* clean CoSi2(111) terminated by a Si-Co-Si trilayer, reaction Hf(NMe2)4 → Hf(NMe2)3* + NMe2* (Hf(NMe2)4 = tetrakis(dimethylamido)hafnium) at a full inhibitor layer of butanethiol (bound by BuSH → C4H9S* + H*; 3.6 per nm²), less one molecule per cell,, 1.10 nm² periodic slab model: r2SCAN+rVV10 (remark: an unconfirmed saddle) Bader partial charge on the reacting Si atom in the transition-state structure 1.12 e, Bader partial charge on the reacting Hf atom in the transition-state structure 2.32 e, Bader partial charge on the reacting N atom in the transition-state structure -1.46 e
* β-Si3N4(0001) surface with 6.0 Cl atoms and 6.0 NH groups per nm², reaction Cl* + RuO4 → RuO4Cl* (bound by one of its O in the place of that Cl), 1.50 nm² periodic slab model: r2SCAN+rVV10 Bader partial charge on the reacting Si atom in the transition-state structure 3.13 e, Bader partial charge on the reacting Cl atom in the transition-state structure -0.62 e, Bader partial charge on the reacting Ru atom in the transition-state structure 2.40 e, Bader partial charge on the reacting O atom in the transition-state structure -1.00 e